First-principles data

Σ77 (8-23)[11-2] symmetric tilt grain boundary in bcc W | RPBE (remark: not checked against measurements) | interfacial work of separation 4.53 J/m^2
Cu/Cu via interface, fcc (111) on both sides, with 3 H atoms/nm² at the interface, listed from the bottom up, close-packed rows parallel, the two leads aligned | PBEsol (remark: the same calculation in r2SCAN missed its lab check; an idealized interface) | work of separation for the easiest cleavage plane 2.96 J/m^2
Σ39 (752)[-111] symmetric tilt grain boundary in fcc Al | PBEsol (remark: not checked against measurements; the work of separation may be too high) | interfacial work of separation 1.76 J/m^2
bcc Mo(001)/Mo(001) interface with 28.5 × 10¹⁴ O atoms/cm² between the two sides, listed from the bottom up, close-packed rows parallel | RPBE (remark: the same calculation in r2SCAN missed its lab check; an idealized interface; a lower structure may exist) | work of separation for the easiest cleavage plane 0.74 J/m^2